{"formula": "tetragonal K₂Na₂SeTe", "sg": "P4mm", "xc": "r2SCAN0", "theoretical band gap [eV]": 3.76}
{"formula": "tetragonal BaTi₂Ir₂", "sg": "I4/mmm", "xc": "DFT (PBEsol)", "theoretical band gap [eV]": 0.00}
{"formula": "tetragonal WRu₄Al₃", "sg": "I4/mmm", "xc": "rev-vdW-DF2", "theoretical band gap [eV]": 0.00}
{"formula": "rhombohedral MgHg₃S₂Te₂", "sg": "R3m", "case": "(0001) plane strained biaxially by +2%", "xc": "rSCAN", "theoretical band gap [eV]": 0.00}
{"formula": "tetragonal Ti₃NbMoSi₃", "sg": "P4mm", "case": "in the Ti₃NbMoAl₃ lattice", "xc": "HSE06 hybrid DFT", "theoretical band gap [eV]": 0.00}
{"formula": "MgAgAs-type TiPtGe", "case": "(001) plane strained biaxially by +0.8%", "xc": "GW (G0W0 from PBE)", "theoretical band gap [eV]": 1.21}
{"formula": "Sc2O2ClI", "sg": "P4mm", "xc": "HSE06 hybrid DFT", "theoretical band gap [eV]": 3.13}
{"formula": "wurtzite CdO", "sg": "P63mc", "case": "started as Cmc21", "observed": "CdO (Fm-3m): optical gap 2.5 eV", "xc": "vdW-DF3-opt2", "theoretical band gap [eV]": 0.00}
{"formula": "cubic CrNb", "sg": "Pm-3m", "xc": "r2SCAN meta-GGA", "theoretical band gap [eV]": 0.00}
{"formula": "tetragonal In₂CuO₄", "sg": "P4/ncc", "case": "in the Bi₂CuO₄ lattice", "xc": "DFT (PBEsol)", "theoretical band gap [eV]": 0.00}
{"formula": "orthorhombic strontium dioxide (SrO₂)", "sg": "Immm", "xc": "HSE06 hybrid DFT", "theoretical band gap [eV]": 4.29}
{"formula": "rhombohedral ZrSn₂S₆", "sg": "R-3", "xc": "HSE06+D3(BJ)", "theoretical band gap [eV]": 1.25}